When Mg$_3$MoN$_4$ [Pmn2$_1$] is calculated with HSE06 with spin-orbit coupling, the electron density-of-states effective mass on the n side is 5.37 m_0 and the calculated E$_g$^dir − E$_g$ is 0.07 eV.
We ran HSE06 with spin-orbit coupling on chalcopyrite MgP$_2$Si [I-42d] and found that its electron density-of-states effective mass on the n side is 0.39 m_0 and its calculated E$_g$^dir − E$_g$ is 0.00 eV.
We ran HSE06 with spin-orbit coupling on MgS$_2$Zn [P-4m2] and found that its electron density-of-states effective mass on the n side is 0.25 m_0 and its calculated E$_g$^dir − E$_g$ is 0.00 eV.
When layered hexagonal MgMoN$_2$ is calculated with HSE06 with spin-orbit coupling, the electron density-of-states effective mass on the n side is 2.65 m_0 and the calculated E$_g$^dir − E$_g$ is 1.09 eV.